Within r²SCAN+D3(BJ), ordered Cd0.5Hg0.5Se (P4/mmm) is found to have a calculated E_gap of 0.00 eV.
Within r²SCAN, SnSrCu2Se4 (I-42m) (under 2 GPa) (remark: doubtful: the gap is so narrow that the bands may be crossed or inverted) is found to have a calculated E_gap of 0.05 eV.
C7H4Cl2O (P2_1) (under biaxial strain of +1.5% in the (001) plane) was studied in HISS, where its calculated E_gap equals 4.24 eV.
Within evGW0@r²SCAN, B4SbAsP2 (Pm) is found to have a calculated E_gap of 1.05 eV.
Within HSE06, Bi2LaAlO6 (R3) is found to have a calculated E_gap of 4.04 eV.
Within HSE06+D3(BJ), C12H12CrO6 (R3) is found to have a calculated E_gap of 4.42 eV.
Within v2-sregTM, Pt5S3Se6Te (P3m1) (+2.25% biaxial strain in the (0001) plane, other dimensions held) is found to have a calculated E_gap of 0.00 eV.
PdV2 (Cmmm) was studied in PBEsol, where its calculated E_gap equals 0.00 eV.
Sn2AgCuPd4 (P4/nmm) (under 8 GPa) was studied in WC, where its calculated E_gap equals 0.00 eV.
In3PBi2 (P4/mmm) was studied in r²SCAN+rVV10, where its calculated E_gap equals 0.00 eV.
Within HSE06, PbNi8Gd2Ge (Immm) is found to have a calculated E_gap of 0.00 eV.
Mn2Pt3Co4 (C2/m) ((001)-plane biaxial strain: -3.6%, cell clamped out of plane) was studied in HSE06, where its calculated E_gap equals 0.00 eV.
Within MVS, Al5CuIrTi (P3m1) (under biaxial strain of +1% in the (0001) plane) is found to have a calculated E_gap of 0.00 eV.
Within TM, NiRhPdGa (F-43m) (+1% biaxial strain in the (001) plane) is found to have a calculated E_gap of 0.00 eV.
Lu6O3N2 (C2/m) ((100)-plane biaxial strain: +1.5%, cell clamped out of plane) was studied in HSE12, where its calculated E_gap equals 0.00 eV.
CuInTlCl2Br2 (I4mm) was studied in HSE06, where its calculated E_gap equals 0.00 eV.